Relaxed structures from a DFT study of Te on As's site at the Ga core of the perfect 60° dislocation in GaAs (F-43m)

They can include metastable forms and reference structures, such as a clean host or a free molecule. Learned potentials proposed many of the starting structures, and made any amorphous part.

The defect in the dipole's cell (As287Ga288Te, charge +1), relaxed in r2SCAN:
576
Lattice="18.9511 -19.7375 -0.8986 22.6495 19.7375 0.508 0 0 16.0337" pbc="T T T"
As 24.818 -0.436 -0.228
As 23.01 -3.711 0.013
Ga 18.334 -2.881 -0.002
Ga 25.312 -2.873 0.018
Ga 23.177 -6.174 0.142
As 16.098 -3.754 0.086
As 20.654 -16.858 0.213
Ga 23.035 -16.025 0.208
As 23.193 -13.559 0.237
As 25.605 -10.279 0.231
Ga 20.929 -9.452 0.223
As 20.872 -6.992 0.164
As 27.951 -6.929 0.208
Ga 16.267 -6.192 0.224
As 30.323 -3.448 0.197
Ga 16.141 -16.024 0.273
As 16.28 -13.574 0.33
Ga 25.556 -12.77 0.252
Ga 18.586 -12.736 0.267
As 18.624 -10.282 0.268
Ga 27.95 -9.45 0.271
Ga 30.291 -6.012 0.275
Ga 14.07 -9.473 0.389
As 14.011 -7.053 0.392
Ga 11.642 -3.019 0.418
As 11.137 -0.645 0.385
As 11.785 -10.278 0.515
Ga 32.845 -2.756 0.496
Ga 9.471 -6.368 0.623
As 7.158 -7.048 0.726
As 9.467 -3.987 0.746
As 40.442 -0.44 0.674
Ga 35.925 0.465 0.706
As 33.516 -0.334 0.78
Ga 5.168 -2.856 0.877
As 36.474 2.878 0.852
Ga 32.129 4.006 1.038
Ga 34.445 7.057 0.969
As 5.711 -0.441 1.074
Ga 8.137 0.329 1.068
Ga 1.214 0.445 1.051
As 8.825 2.74 1.139
As 32.127 6.386 1.071
As 29.903 3.116 1.15
Ga 27.557 7.079 1.244
Ga 29.81 10.284 1.166
Ga 11.358 3.443 1.265
As 11.314 5.994 1.251
Ga 13.649 6.911 1.327
As 13.654 9.433 1.277
As 27.519 9.498 1.259
Ga 25.327 13.59 1.341
Ga 25.439 3.745 1.413
As 18.402 6.148 1.406
As 25.31 6.189 1.353
Ga 20.706 6.98 1.403
As 20.665 9.442 1.376
Ga 15.999 10.255 1.35
Ga 22.968 10.281 1.351
As 16.061 12.744 1.36
As 23.023 12.737 1.38
Ga 18.418 13.551 1.395
As 25.5 16.041 1.421
As 14.444 -0.547 1.544
As 16.25 2.83 1.461
As 23.207 2.86 1.503
Ga 18.551 3.682 1.49
As 18.609 16.02 1.456
Ga 20.993 16.863 1.465
As 21.36 -0.443 1.749
Ga 16.672 0.383 1.667
Ga 23.614 0.422 1.733
As 28.274 -0.355 1.776
As 19.516 -3.718 2.025
Ga 21.79 -2.883 1.987
As 26.598 -3.659 2.064
Ga 14.93 -2.93 2.072
Ga 28.937 -2.771 2.129
Ga 30.264 0.91 2.08
Ga 19.547 -16.019 2.224
Ga 22.044 -12.733 2.242
As 22.093 -10.268 2.229
Ga 24.423 -9.456 2.225
As 17.42 -7.013 2.228
As 24.386 -6.979 2.162
Ga 19.697 -6.172 2.16
Ga 26.711 -6.141 2.188
As 17.209 -16.88 2.263
As 19.713 -13.562 2.264
Ga 15.185 -12.722 2.349
As 29.116 -10.325 2.294
Ga 17.485 -9.457 2.277
As 31.471 -6.895 2.309
As 15.2 -10.291 2.377
Ga 12.869 -6.262 2.414
As 12.747 -3.85 2.402
Ga 10.637 -9.514 2.542
Ga 33.847 -6.131 2.453
As 34.007 -3.641 2.501
As 10.611 -7.118 2.6
Ga 36.444 -2.863 2.569
As 36.975 -0.432 2.69
Ga 39.362 0.426 2.68
Ga 6.07 -6.205 2.755
Ga 8.458 -3.095 2.793
Ga 32.565 0.737 2.812
As 6.155 -3.775 2.856
Ga 35.464 3.8 2.873
As 35.541 6.219 2.947
As 2.278 -0.417 3.048
As 33.174 3.091 2.989
As 9.049 -0.729 3.094
Ga 4.657 0.436 3.077
As 5.211 2.863 3.108
Ga 7.658 3.617 3.138
Ga 30.989 7.132 3.099
Ga 28.753 3.91 3.172
As 7.761 6.109 3.162
As 28.714 6.316 3.231
Ga 10.14 6.882 3.234
As 30.96 9.529 3.151
As 12.668 2.7 3.307
As 24.108 9.457 3.347
Ga 12.484 10.308 3.259
Ga 26.388 10.31 3.278
As 26.421 12.744 3.328
Ga 13.146 0.23 3.426
As 26.593 2.916 3.423
Ga 14.987 3.63 3.422
As 14.877 6.116 3.354
As 21.878 6.16 3.411
Ga 17.204 6.958 3.398
Ga 24.155 7.009 3.361
As 17.177 9.436 3.362
Ga 19.504 10.261 3.379
As 19.566 12.728 3.397
Ga 21.896 13.563 3.394
Ga 24.43 16.89 3.44
As 19.763 2.855 3.519
Ga 22.033 3.704 3.491
As 22.091 16.021 3.459
As 17.896 -0.449 3.718
Ga 20.153 0.409 3.711
Ga 27.036 0.501 3.725
As 24.819 -0.434 3.779
As 23.011 -3.711 4.02
Ga 18.333 -2.882 4.006
Ga 25.313 -2.871 4.022
Ga 23.178 -6.174 4.15
As 16.098 -3.755 4.094
As 20.653 -16.859 4.219
Ga 23.034 -16.025 4.215
As 23.193 -13.559 4.245
As 25.606 -10.277 4.239
Ga 20.929 -9.452 4.231
As 20.872 -6.993 4.171
As 27.954 -6.925 4.215
Ga 16.267 -6.194 4.232
As 30.33 -3.439 4.197
Ga 16.131 -16.029 4.278
As 16.279 -13.577 4.337
Ga 25.557 -12.769 4.26
Ga 18.584 -12.737 4.275
As 18.624 -10.283 4.276
Ga 27.951 -9.447 4.279
Ga 30.293 -6 4.28
Ga 14.069 -9.476 4.396
As 14.01 -7.055 4.4
Ga 11.642 -3.018 4.427
As 11.137 -0.643 4.394
As 11.784 -10.283 4.522
Ga 32.865 -2.743 4.499
Ga 9.471 -6.366 4.631
As 7.157 -7.043 4.736
As 40.435 -0.438 4.671
Ga 35.919 0.452 4.704
As 9.468 -3.985 4.755
As 33.507 -0.322 4.753
As 36.466 2.872 4.85
Ga 5.167 -2.856 4.886
Ga 32.136 3.978 5.023
Ga 34.443 7.052 4.972
As 5.712 -0.442 5.082
Ga 8.138 0.329 5.076
Ga 1.208 0.444 5.056
As 8.826 2.741 5.147
As 32.13 6.365 5.072
As 29.903 3.111 5.155
Ga 27.553 7.085 5.248
Ga 29.808 10.29 5.176
Ga 11.358 3.444 5.273
As 11.315 5.996 5.258
Ga 13.65 6.914 5.334
As 13.655 9.437 5.283
As 27.517 9.502 5.266
Ga 25.327 13.589 5.35
Ga 25.435 3.747 5.418
As 18.403 6.147 5.415
As 25.308 6.191 5.361
Ga 20.707 6.981 5.411
As 20.665 9.444 5.384
Ga 15.998 10.263 5.355
Ga 22.969 10.281 5.359
As 23.022 12.738 5.389
As 16.06 12.754 5.359
Ga 18.419 13.553 5.404
As 25.498 16.04 5.429
As 16.251 2.83 5.47
As 23.204 2.86 5.511
Ga 18.552 3.682 5.498
As 18.616 16.02 5.465
Ga 20.994 16.864 5.474
As 14.444 -0.547 5.552
Ga 16.673 0.382 5.675
Ga 23.61 0.422 5.737
As 21.358 -0.443 5.756
As 28.272 -0.356 5.781
As 19.516 -3.718 6.032
Ga 21.789 -2.883 5.993
As 26.598 -3.66 6.07
Ga 14.931 -2.931 6.081
Ga 28.937 -2.771 6.122
Ga 30.265 0.906 6.081
Ga 19.548 -16.018 6.23
Ga 22.044 -12.733 6.249
As 22.093 -10.269 6.237
Ga 24.423 -9.456 6.233
As 17.419 -7.013 6.236
As 24.386 -6.98 6.169
Ga 19.697 -6.172 6.167
Ga 26.711 -6.142 6.193
As 17.21 -16.88 6.266
As 19.714 -13.561 6.271
As 29.116 -10.325 6.301
Ga 17.485 -9.457 6.284
As 31.472 -6.895 6.313
Ga 15.184 -12.723 6.354
As 15.2 -10.291 6.384
Ga 12.869 -6.262 6.422
As 12.747 -3.851 6.41
Ga 10.637 -9.514 6.548
Ga 33.847 -6.134 6.457
As 34.011 -3.645 6.505
As 10.611 -7.118 6.608
Ga 36.448 -2.864 6.575
As 36.987 -0.435 6.688
Ga 39.369 0.426 6.682
Ga 6.069 -6.204 6.765
Ga 8.458 -3.095 6.801
Ga 32.575 0.734 6.787
As 6.154 -3.775 6.865
Ga 35.464 3.799 6.868
As 33.173 3.09 6.994
As 35.541 6.218 6.953
As 9.048 -0.729 7.103
As 2.276 -0.416 7.053
Ga 4.656 0.436 7.084
As 5.211 2.863 7.115
Ga 7.658 3.617 7.146
Ga 30.991 7.126 7.095
Ga 28.746 3.921 7.162
As 7.761 6.109 7.17
As 28.712 6.324 7.233
Ga 10.14 6.882 7.241
As 30.961 9.525 7.155
As 12.668 2.7 7.315
Ga 12.484 10.308 7.265
Ga 26.388 10.309 7.288
As 26.42 12.744 7.338
Ga 13.145 0.23 7.434
As 26.59 2.917 7.428
Ga 14.987 3.629 7.43
As 14.877 6.115 7.361
As 21.878 6.16 7.42
Ga 17.204 6.958 7.404
Ga 24.155 7.009 7.369
As 17.177 9.436 7.366
As 24.108 9.458 7.357
Ga 19.504 10.261 7.388
As 19.566 12.729 7.406
Ga 21.896 13.563 7.403
Ga 24.43 16.89 7.449
As 19.763 2.855 7.528
Ga 22.033 3.704 7.5
As 22.091 16.022 7.469
As 17.897 -0.448 7.727
Ga 20.155 0.409 7.72
Ga 27.024 0.501 7.721
As 24.811 -0.436 7.785
As 23.009 -3.712 8.028
Ga 18.334 -2.881 8.015
Ga 25.31 -2.873 8.026
As 16.098 -3.755 8.103
As 20.654 -16.857 8.226
Ga 23.035 -16.025 8.223
As 25.606 -10.279 8.247
Ga 20.929 -9.452 8.239
As 20.872 -6.993 8.179
As 27.952 -6.929 8.221
Ga 16.267 -6.193 8.24
Ga 23.177 -6.175 8.157
As 30.327 -3.446 8.197
Ga 16.141 -16.024 8.282
As 16.281 -13.574 8.343
As 23.193 -13.559 8.252
Ga 25.557 -12.77 8.268
Ga 18.587 -12.736 8.282
As 18.624 -10.282 8.284
Ga 27.951 -9.45 8.287
Ga 30.292 -6.01 8.286
Ga 14.07 -9.474 8.403
As 14.011 -7.054 8.408
Ga 11.642 -3.019 8.435
As 11.137 -0.644 8.402
As 11.784 -10.28 8.529
Ga 32.854 -2.762 8.495
Ga 9.471 -6.368 8.64
As 7.158 -7.047 8.744
As 40.442 -0.438 8.674
As 33.546 -0.343 8.713
Ga 35.944 0.46 8.695
As 9.467 -3.987 8.763
As 36.475 2.877 8.847
Ga 5.167 -2.856 8.894
Ga 32.133 3.992 9.018
Ga 34.445 7.056 8.975
As 5.71 -0.441 9.091
Ga 8.137 0.329 9.085
Ga 1.214 0.445 9.063
As 32.129 6.375 9.076
As 8.825 2.74 9.155
As 29.888 3.147 9.155
Ga 29.81 10.285 9.183
Ga 11.358 3.443 9.281
As 11.314 5.994 9.266
Ga 13.649 6.911 9.342
Ga 27.555 7.081 9.258
As 13.654 9.433 9.289
As 27.518 9.499 9.276
Ga 25.436 3.747 9.426
As 18.403 6.148 9.423
As 25.309 6.19 9.37
Ga 20.706 6.98 9.419
As 20.665 9.442 9.392
Ga 15.999 10.254 9.361
Ga 22.968 10.281 9.369
As 16.062 12.743 9.361
As 23.022 12.738 9.398
Ga 18.418 13.551 9.414
Ga 25.327 13.589 9.359
As 25.499 16.04 9.438
As 16.251 2.83 9.478
As 23.206 2.86 9.52
Ga 18.551 3.682 9.507
As 18.612 16.021 9.477
Ga 20.994 16.864 9.485
As 14.444 -0.547 9.56
Ga 16.673 0.382 9.684
Ga 23.613 0.422 9.748
As 21.36 -0.443 9.766
As 28.246 -0.368 9.786
As 19.517 -3.718 10.041
Ga 21.791 -2.883 10.002
Ga 30.216 0.921 10.004
As 26.589 -3.666 10.077
Ga 14.93 -2.931 10.089
Ga 28.925 -2.784 10.114
Ga 19.553 -16.016 10.238
As 22.093 -10.268 10.245
Ga 24.422 -9.458 10.241
As 17.42 -7.012 10.244
As 24.383 -6.982 10.177
Ga 19.698 -6.171 10.176
Ga 26.708 -6.149 10.199
As 17.214 -16.873 10.275
As 19.715 -13.559 10.279
Ga 22.046 -12.733 10.257
As 29.114 -10.33 10.31
Ga 17.486 -9.456 10.293
As 31.467 -6.909 10.32
Ga 15.186 -12.721 10.36
As 15.2 -10.289 10.392
Ga 12.869 -6.263 10.43
As 12.747 -3.851 10.418
Ga 33.848 -6.161 10.458
As 34.006 -3.672 10.498
Ga 10.637 -9.516 10.557
As 10.611 -7.12 10.617
Ga 36.449 -2.875 10.596
Ga 32.532 0.792 10.626
As 36.999 -0.437 10.684
Ga 39.39 0.43 10.688
Ga 6.07 -6.206 10.772
Ga 8.458 -3.095 10.81
As 6.155 -3.776 10.873
Ga 35.469 3.806 10.856
As 33.175 3.104 10.993
As 35.54 6.223 10.958
As 9.048 -0.729 11.111
As 2.276 -0.416 11.063
Ga 4.655 0.436 11.093
As 5.21 2.863 11.124
Ga 30.992 7.125 11.106
Ga 7.657 3.616 11.154
Ga 28.743 3.918 11.184
As 7.76 6.107 11.178
As 28.713 6.321 11.247
Ga 10.139 6.878 11.25
As 30.962 9.524 11.165
As 12.667 2.7 11.324
Ga 12.483 10.297 11.273
Ga 26.389 10.308 11.296
As 26.421 12.743 11.346
Ga 13.145 0.23 11.443
As 26.589 2.917 11.44
Ga 14.986 3.629 11.439
As 14.877 6.115 11.37
As 21.879 6.159 11.429
Ga 17.203 6.958 11.413
Ga 24.155 7.008 11.379
As 17.176 9.436 11.376
As 24.108 9.457 11.365
Ga 19.504 10.258 11.396
As 19.567 12.725 11.414
Ga 21.897 13.562 11.412
As 19.763 2.855 11.537
Ga 22.034 3.704 11.509
As 22.095 16.021 11.477
Ga 24.432 16.89 11.457
As 17.896 -0.449 11.736
Ga 20.154 0.409 11.729
Ga 27.03 0.504 11.743
As 24.817 -0.435 11.799
As 23.012 -3.71 12.037
Ga 18.334 -2.882 12.023
Ga 25.314 -2.871 12.04
As 16.098 -3.755 12.111
As 20.653 -16.858 12.236
Ga 23.034 -16.026 12.232
Ga 20.932 -9.449 12.248
As 20.874 -6.99 12.188
As 27.936 -6.946 12.232
Ga 16.267 -6.194 12.249
Ga 23.179 -6.173 12.167
As 30.268 -3.5 12.213
Ga 16.167 -15.998 12.295
As 23.191 -13.56 12.262
Ga 25.554 -12.774 12.277
Ga 18.595 -12.727 12.292
As 18.628 -10.276 12.293
As 25.6 -10.285 12.256
Ga 27.945 -9.463 12.296
Ga 30.274 -6.056 12.298
As 16.288 -13.555 12.354
Ga 14.069 -9.476 12.412
As 14.01 -7.056 12.417
Ga 11.642 -3.019 12.444
As 11.137 -0.644 12.411
As 11.784 -10.284 12.538
Ga 32.765 -2.994 12.5
Ga 9.472 -6.368 12.648
As 40.437 -0.436 12.691
Ga 36.153 0.545 12.726
As 7.158 -7.046 12.752
As 9.468 -3.987 12.772
Te 33.483 -0.345 12.782
Ga 5.168 -2.856 12.903
As 36.489 2.952 12.866
Ga 32.131 3.977 13.036
Ga 34.444 7.05 12.986
As 5.711 -0.442 13.099
Ga 8.137 0.328 13.093
Ga 1.212 0.446 13.074
As 32.13 6.364 13.084
As 8.825 2.74 13.164
As 29.897 3.121 13.167
Ga 29.81 10.286 13.191
Ga 11.358 3.442 13.29
As 11.314 5.994 13.275
Ga 27.555 7.082 13.269
As 13.653 9.432 13.3
As 27.518 9.5 13.285
Ga 25.438 3.746 13.441
As 18.403 6.148 13.432
As 25.31 6.19 13.379
Ga 13.649 6.91 13.351
Ga 20.706 6.98 13.428
As 20.665 9.442 13.401
Ga 15.998 10.255 13.372
Ga 22.969 10.28 13.377
As 16.057 12.746 13.377
As 23.023 12.737 13.406
Ga 18.417 13.542 13.422
Ga 25.328 13.589 13.367
As 25.5 16.04 13.446
As 16.251 2.83 13.486
As 23.206 2.86 13.53
Ga 18.551 3.682 13.515
As 18.623 16.011 13.484
Ga 21.002 16.864 13.492
As 14.444 -0.547 13.569
Ga 16.673 0.382 13.692
As 21.36 -0.443 13.775
As 28.269 -0.37 13.8
Ga 23.612 0.422 13.759
As 19.517 -3.718 14.05
Ga 21.791 -2.883 14.012
As 26.593 -3.664 14.091
Ga 14.93 -2.931 14.097
Ga 30.218 0.936 14.12
Ga 19.553 -16.016 14.25
As 24.384 -6.981 14.188
Ga 19.698 -6.171 14.185
Ga 26.709 -6.147 14.215
Ga 28.933 -2.787 14.17
As 17.213 -16.875 14.288
As 19.715 -13.56 14.289
Ga 22.046 -12.733 14.267
As 22.093 -10.268 14.255
As 29.113 -10.331 14.32
Ga 17.486 -9.455 14.303
Ga 24.423 -9.458 14.251
As 17.42 -7.011 14.253
As 31.466 -6.91 14.337
Ga 15.187 -12.718 14.376
As 15.2 -10.287 14.402
Ga 12.869 -6.263 14.439
As 12.747 -3.852 14.427
Ga 33.846 -6.162 14.486
As 33.995 -3.672 14.538
Ga 10.637 -9.517 14.566
As 10.611 -7.12 14.625
Ga 36.445 -2.877 14.582
As 36.998 -0.443 14.741
Ga 39.39 0.428 14.714
Ga 6.07 -6.206 14.781
Ga 8.458 -3.095 14.818
As 6.155 -3.776 14.881
Ga 35.477 3.812 14.916
Ga 32.457 0.836 15.019
As 33.173 3.142 15.028
As 35.541 6.228 14.974
As 9.048 -0.729 15.119
As 2.276 -0.416 15.073
Ga 4.655 0.436 15.102
As 5.21 2.862 15.133
Ga 30.993 7.123 15.115
Ga 7.657 3.616 15.163
Ga 28.754 3.914 15.2
As 7.759 6.107 15.187
As 30.962 9.522 15.172
As 12.667 2.7 15.332
As 28.715 6.318 15.255
Ga 10.138 6.878 15.259
Ga 12.482 10.296 15.285
Ga 26.389 10.308 15.305
As 26.596 2.913 15.448
Ga 14.986 3.629 15.447
As 14.876 6.115 15.379
As 21.879 6.159 15.437
Ga 17.203 6.958 15.422
Ga 24.155 7.009 15.388
As 17.176 9.436 15.386
As 24.108 9.457 15.373
Ga 19.504 10.258 15.405
As 19.567 12.725 15.424
As 26.421 12.743 15.354
Ga 21.897 13.562 15.419
Ga 13.145 0.23 15.451
As 19.763 2.855 15.545
Ga 22.034 3.703 15.518
As 22.095 16.021 15.486
Ga 24.432 16.89 15.466
As 17.897 -0.448 15.744
Ga 20.155 0.409 15.738
Ga 27.034 0.497 15.756
